## ZnAg2LaF8 (P-1, #2)
r²SCAN results
electric field gradient V_zz at Zn: -7.02 ×10²¹ V/m²
η_Q(Zn): 0.87
absolute value of eQV_zz/h at the zinc nucleus: 20.7 MHz
highest ν_NQR(Zn): 5.59 MHz

## RbTe6 (C2/c, #15)
r2SCAN+rVV10 results
electric field gradient V_zz at Rb: -1.90 ×10²¹ V/m²
η_Q(Rb): 0.44
absolute value of eQV_zz/h at the rubidium nucleus: 6.13 MHz
highest ν_NQR(Rb): 3.16 MHz

## InAuY4O (Cmcm, #63)
r²SCAN results
electric field gradient V_zz at In: 2.12 ×10²¹ V/m²
η_Q(In): 0.59
absolute value of eQV_zz/h at the indium nucleus: 39.6 MHz
highest ν_NQR(In): 6.41 MHz
electric field gradient V_zz at O: 2.62 ×10²¹ V/m²
η_Q(O): 0.08

## PbTlKSe2 (C2/m, #12)
r2SCAN+rVV10 results
electric field gradient V_zz at K: 0.94 ×10²¹ V/m²
η_Q(K): 0.33
absolute value of eQV_zz/h at the potassium nucleus: 1.38 MHz
highest ν_NQR(K): 0.701 MHz
electric field gradient V_zz at Tl: -26.6 ×10²¹ V/m²
η_Q(Tl): 0.24

## MnNbTi (I4mm, #107)
r²SCAN results
electric field gradient V_zz at Ti: 0.33 ×10²¹ V/m²
η_Q(Ti): 0.00
absolute value of eQV_zz/h at the titanium nucleus: 1.98 MHz
highest ν_NQR(Ti): 0.424 MHz
electric field gradient V_zz at Nb: 0.33 ×10²¹ V/m²
η_Q(Nb): 0.00

## Sc4InC2Bi (P-6m2, #187)
r²SCAN results
electric field gradient V_zz at In: -32.7 ×10²¹ V/m²
η_Q(In): 0.00
absolute value of eQV_zz/h at the indium nucleus: 610 MHz
highest ν_NQR(In): 102 MHz
electric field gradient V_zz at C: 0.51 ×10²¹ V/m²
η_Q(C): 0.00

## BiLi5O5 (C2/m, #12)
r²SCAN results
electric field gradient V_zz at Bi: 30.3 ×10²¹ V/m²
η_Q(Bi): 0.23
absolute value of eQV_zz/h at the bismuth nucleus: 310 MHz
highest ν_NQR(Bi): 51.4 MHz

## CdN2H6S (C2/c, #15)
r2SCAN+rVV10 results
electric field gradient V_zz at Cd: -11.7 ×10²¹ V/m²
η_Q(Cd): 0.13
electric field gradient V_zz at N: -5.56 ×10²¹ V/m²
η_Q(N): 0.11
absolute value of eQV_zz/h at the nitrogen nucleus: 2.75 MHz
highest ν_NQR(N): 2.14 MHz

## Ti2MoCo (P4/mmm)
r²SCAN results
electric field gradient V_zz at Ti: 1.34 ×10²¹ V/m²
η_Q(Ti): 0.09
absolute value of eQV_zz/h at the titanium nucleus: 8.01 MHz
highest ν_NQR(Ti): 1.71 MHz
electric field gradient V_zz at Mo: -4.55 ×10²¹ V/m²
η_Q(Mo): 0.00

## Cu2Ni15Ca2 (R-3m, #166)
r²SCAN results
electric field gradient V_zz at Ca: 1.46 ×10²¹ V/m²
η_Q(Ca): 0.00
absolute value of eQV_zz/h at the calcium nucleus: 1.44 MHz
highest ν_NQR(Ca): 0.308 MHz
electric field gradient V_zz at Cu: 2.17 ×10²¹ V/m²
η_Q(Cu): 0.00

## YGaAl (Pnma)
r²SCAN results
electric field gradient V_zz at Y: -0.99 ×10²¹ V/m²
η_Q(Y): 0.17
electric field gradient V_zz at Ga: 5.48 ×10²¹ V/m²
η_Q(Ga): 0.16
absolute value of eQV_zz/h at the gallium nucleus: 22.7 MHz
highest ν_NQR(Ga): 11.4 MHz

## BiAu2Na4Sb (Amm2, #38)
r2SCAN+rVV10 results
electric field gradient V_zz at Bi: -35.4 ×10²¹ V/m²
η_Q(Bi): 0.63
absolute value of eQV_zz/h at the bismuth nucleus: 362 MHz
highest ν_NQR(Bi): 58.3 MHz
electric field gradient V_zz at Sb: -14.9 ×10²¹ V/m²
η_Q(Sb): 0.26

## TiInSbO6 (P-31c, #163)
r²SCAN results
electric field gradient V_zz at O: 7.36 ×10²¹ V/m²
η_Q(O): 0.99
absolute value of eQV_zz/h at the oxygen nucleus: 4.56 MHz
highest ν_NQR(O): 1.21 MHz

## SnGd2I2 (P-3m1, #164)
r2SCAN+rVV10 results
electric field gradient V_zz at I: -2.17 ×10²¹ V/m²
η_Q(I): 0.00
absolute value of eQV_zz/h at the iodine nucleus: 36.1 MHz
highest ν_NQR(I): 10.8 MHz

## GdLiP4O12 (C2/c, #15)
r²SCAN results
electric field gradient V_zz at Li: -0.152 ×10²¹ V/m²
η_Q(Li): 0.32
absolute value of eQV_zz/h at the lithium nucleus: 0.147 MHz
highest ν_NQR(Li): 0.075 MHz
electric field gradient V_zz at Gd: -6.32 ×10²¹ V/m²
η_Q(Gd): 0.82

## AcSiBO5 (P3_121, #152)
r²SCAN results
electric field gradient V_zz at Ac: -40.8 ×10²¹ V/m²
η_Q(Ac): 0.18
electric field gradient V_zz at Si: 4.10 ×10²¹ V/m²
η_Q(Si): 0.96
electric field gradient V_zz at B: 0.46 ×10²¹ V/m²
η_Q(B): 0.67

## NaFrS (P4/nmm, #129)
r2SCAN+rVV10 results
electric field gradient V_zz at Fr: 2.76 ×10²¹ V/m²
η_Q(Fr): 0.00
electric field gradient V_zz at Na: 0.53 ×10²¹ V/m²
η_Q(Na): 0.00
absolute value of eQV_zz/h at the sodium nucleus: 1.32 MHz
highest ν_NQR(Na): 0.662 MHz

## SnAlO3 (P-31m, #162)
r²SCAN results
electric field gradient V_zz at Al: 0.32 ×10²¹ V/m²
η_Q(Al): 0.00
absolute value of eQV_zz/h at the aluminum nucleus: 1.15 MHz
highest ν_NQR(Al): 0.344 MHz
electric field gradient V_zz at Sn: -8.82 ×10²¹ V/m²
η_Q(Sn): 0.00

## PbRbAsCl6 (P312, #149)
r2SCAN+rVV10 results
electric field gradient V_zz at Rb: -0.74 ×10²¹ V/m²
η_Q(Rb): 0.00
absolute value of eQV_zz/h at the rubidium nucleus: 2.40 MHz
highest ν_NQR(Rb): 1.20 MHz
electric field gradient V_zz at Pb: 7.25 ×10²¹ V/m²
η_Q(Pb): 0.00

## PaCe2Tl2S6 (C2/m, #12)
r2SCAN+rVV10 results
electric field gradient V_zz at Tl: -5.98 ×10²¹ V/m²
η_Q(Tl): 0.02

## WScMnO6 (P4_2nm, #102)
r2SCAN+U results
electric field gradient V_zz at Mn: -8.64 ×10²¹ V/m²
η_Q(Mn): 0.24
absolute value of eQV_zz/h at the manganese nucleus: 68.9 MHz
highest ν_NQR(Mn): 20.4 MHz
electric field gradient V_zz at Sc: -1.43 ×10²¹ V/m²
η_Q(Sc): 0.14

## RuMgY (P2_1/c, #14)
r²SCAN results
electric field gradient V_zz at Y: -5.01 ×10²¹ V/m²
η_Q(Y): 0.94
electric field gradient V_zz at Mg: 1.97 ×10²¹ V/m²
η_Q(Mg): 0.66
absolute value of eQV_zz/h at the magnesium nucleus: 9.49 MHz
highest ν_NQR(Mg): 2.66 MHz

## Zr2As2TeS (Imm2, #44)
r²SCAN results
electric field gradient V_zz at S: -0.93 ×10²¹ V/m²
η_Q(S): 0.73
absolute value of eQV_zz/h at the sulfur nucleus: 1.57 MHz
highest ν_NQR(S): 0.849 MHz

## Au9Ag2Ba (R-3m, #166)
r²SCAN results
electric field gradient V_zz at Ba: 6.18 ×10²¹ V/m²
η_Q(Ba): 0.00
absolute value of eQV_zz/h at the barium nucleus: 35.3 MHz
highest ν_NQR(Ba): 17.6 MHz
electric field gradient V_zz at Ag: -1.38 ×10²¹ V/m²
η_Q(Ag): 0.00